* methyl-functionalized amorphous SiO2 (model of SiOCH) with 2.8 Si-CH3/nm² and 1.4 OH/nm², reaction O-H* + SiMe3(NMe2) → O-SiMe3* + HNMe2 (SiMe3(NMe2) = (dimethylamino)trimethylsilane), supercell area of 1.45 nm²: optB88-vdW//r2SCAN+rVV10 (remark: not checked against measurements; one patch of a glass that a learned potential made; the slab may have a lower form) reaction energy before product desorption, relative to the separated reactants -1.62 eV, ΔEr for non-interacting reactants going to non-interacting products -1.06 eV, product desorption energy 0.57 eV
* pristine TiN(100), reaction [C2H5S]* + Ru(tmm)(CO)3 → [C2H5S]Ru(tmm)(CO)2* + CO (Ru(tmm)(CO)3 = tricarbonyl(trimethylenemethane)ruthenium) at a full inhibitor layer of ethanethiol (bound by EtSH → C2H5S* + ½ H2; 5.0 per nm²), supercell area of 1.78 nm²: r2SCAN+rVV10 (remark: not checked against measurements; other bonds change too) reaction energy before product desorption, relative to the separated reactants 1.00 eV, ΔEr for non-interacting reactants going to non-interacting products 0.82 eV
* the reaction Hf(NH2)Cl3* → HfCl3* + NH2* on Hf/N-terminated HfN(100): optB88-vdW//rev-vdW-DF2 (remark: this method puts whole depositions too far uphill; the program warned about an electronic state) reaction energy relative to isolated adsorbed species, without coadsorbate interactions 1.38 eV
* reaction CCHCH2CC* + O* → CCHCHCC* + OH* on the Ru(0001) surface: r2SCAN+rVV10//rev-vdW-DF2 (remark: not checked against measurements) reaction energy relative to isolated adsorbed species, without coadsorbate interactions 0.52 eV
* H loss from cyclo[CH2CH2CH2CH2CH2CH2CH2CH2]* to the surface, giving cyclo[CH2CH2CH2CH2CH2CH2CH2CH]* + H*, on Rh(211): r2SCAN+rVV10//rev-vdW-DF2 (remark: not checked against measurements; the slab's lower magnetic state isn't used) reaction energy relative to isolated adsorbed species, without coadsorbate interactions -0.26 eV
* H loss from cyclo[C(CHCH2)CHCHCHCHCH]* to the surface, giving cyclo[C(CHCH)CHCHCHCHCH]* + H*, on Mo(111): RPBE//rev-vdW-DF2 (remark: not checked against measurements) reaction energy relative to isolated adsorbed species, without coadsorbate interactions 0.09 eV
* surface reaction Ru(cyclo[CCHCHCHCH])(ads) → Ru(ads) + cyclo[CCHCHCHCH](ads) on RuAl(100) (Al termination): RPBE//rev-vdW-DF2 (remark: this method puts whole depositions too far uphill) reaction energy relative to isolated adsorbed species, without coadsorbate interactions 0.74 eV
* *CHCHCHC → *CCHCHC + *H on C54-TiSi2(111) (Si-terminated): rev-vdW-DF2 (remark: not checked against measurements; the surface itself rearranges) reaction energy relative to isolated adsorbed species, without coadsorbate interactions 0.30 eV
* Cu(111) (clean surface), reaction HexSH → SH* + C6H13* (HexSH = hexanethiol), supercell area of 0.88 nm²: rev-vdW-DF2//r2SCAN+rVV10 (remark: not checked against measurements) reaction energy before product desorption, relative to the separated reactants -0.97 eV
* transfer of one hydrogen atom from adsorbed Mo(NH2)Br to the Mo/N-terminated β-Mo2N(001) surface to leave adsorbed Mo(NH)Br: rev-vdW-DF2 (remark: this method puts whole depositions too far uphill; the program warned about an electronic state) reaction energy relative to isolated adsorbed species, without coadsorbate interactions -0.10 eV
* reaction cyclo[CH2CH2CHCHCH]* → CpH* + H* on Si-terminated IrSi(011) (axes b < a < c): RPBE//rev-vdW-DF2 (remark: not checked against measurements) reaction energy relative to isolated adsorbed species, without coadsorbate interactions 0.27 eV
* 4H-SiC(11-20) with H on all other sites, reaction SiH2(g) → SiH2* (addition to dangling bonds; the Si atom bridges the two sites) at two bonded surface atoms (bare Si and bare C), surface supercell of 1.07 nm²: RPBE//r2SCAN+rVV10 (remark: not checked against measurements; a structure isn't fully relaxed) reaction energy ΔE, separated reactants → product -2.68 eV
* formation of Al(C2H5)2* and N(CH3)2* from Al(N(CH3)2)(C2H5)2* on the Al3Ta(110) surface terminated by aluminum: r2SCAN+rVV10//rev-vdW-DF2 (remark: this method puts whole depositions too far uphill) reaction energy relative to isolated adsorbed species, without coadsorbate interactions 0.50 eV
* hydrogenated amorphous silicon carbide (SiC:H) with 42% H (modelled as Si40C44H60), reaction Si-Si + HCl → Si-Cl + H-Si of one molecule with one Si-Si bond, at one 2.39 Å bond picked as typical, with the attacked Si bonded to 1 H, 2 C and 1 Si, and the leaving Si to 2 C and 2 Si at angles of 95°, 115° and 130° to the bond: r2SCAN+rVV10 (remark: this method missed its lab check on reaction energies; the glass is a bond-switching model) E(product) − E(empty glass) − E(free molecule) 0.32 eV
* the reaction Ta(CH3)3Cl2* → Ta(CH3)3Cl* + Cl* on N-terminated ε-TaN(10-11): optB88-vdW//rev-vdW-DF2 (remark: this method puts whole depositions too far uphill) reaction energy relative to isolated adsorbed species, without coadsorbate interactions -1.36 eV
* step in which adsorbed MoBr4 and adsorbed SiCl3 react to give adsorbed MoBr3 and adsorbed SiBrCl3 on Si-terminated Mo3Si(110): r2SCAN+rVV10//rev-vdW-DF2 (remark: this method puts whole depositions too far uphill; an adsorbed state has a lower form, perhaps behind a barrier) reaction energy relative to isolated adsorbed species, without coadsorbate interactions 0.64 eV
* (001)-(2×1) surface of Ge, clean away from the reaction site, reaction Cl* + H* → HCl(g) (recombinative desorption) at the two atoms of one dimer (Ge-Cl and Si-H), surface supercell of 2.56 nm²: RPBE//r2SCAN+rVV10 (remark: not checked against measurements) energy of reaction to the separated products 1.65 eV, reaction energy, final state = products on the surface before desorption 1.79 eV, E_des of the gaseous product -0.15 eV
* clean GaP (110), reaction As (adatom) + P (top layer) → As (top layer) + P (adatom) (an adatom's exchange into the top layer), surface supercell of 1.25 nm²: r2SCAN+rVV10 (remark: not checked against measurements) reaction energy (negative = exothermic) 0.44 eV
* AlCl2I* -> AlCl2* + I* on γ-TiAl(110) with Al termination: r2SCAN+rVV10//rev-vdW-DF2 (remark: this method puts whole depositions too far uphill; the slab's lower magnetic state isn't used) reaction energy relative to isolated adsorbed species, without coadsorbate interactions 0.06 eV
* (001)-(2×1) surface of Si, clean away from the reaction site, reaction PH* → P* + H* (decomposition of an adsorbed fragment; the group's H moves to a surface Si atom that is two bonds from its site) bridging the two atoms of one dimer (Si and Si), surface supercell of 2.36 nm²: HSE06-D3(BJ)//r2SCAN+rVV10 (remark: not checked against measurements; the path was followed in a higher electronic state) reaction energy (negative = exothermic) 0.12 eV
* clean Si(001)-(2×1) with its surface layer replaced by Bi, reaction 2 Bi (top layer) → Bi2(g) + a dimer vacancy (desorption of a group V dimer) at the two atoms of one dimer (bare Bi and bare Bi), surface supercell of 2.36 nm²: rev-vdW-DF2//r2SCAN+rVV10 (remark: not checked against measurements; for the first to leave a perfect terrace; its electronic state is in doubt) energy of reaction to the separated products 3.14 eV
* H atom transfer from adsorbed N(CH3)2 to the Al-terminated Al3Ti(110) surface, leaving CH3NCH2*: RPBE//rev-vdW-DF2 (remark: not checked against measurements) reaction energy relative to isolated adsorbed species, without coadsorbate interactions 1.16 eV
* reaction SiBr* → Br* + Si* on Si-terminated hexagonal MoSi2(10-11): rev-vdW-DF2 (remark: not checked against measurements; the surface itself rearranges) reaction energy relative to isolated adsorbed species, without coadsorbate interactions -0.26 eV
* the reaction SiH4* + F* → SiH3* + HF* on Si-terminated PtSi(011) (axes b < a < c): RPBE//rev-vdW-DF2 (remark: not checked against measurements) reaction energy relative to isolated adsorbed species, without coadsorbate interactions 0.85 eV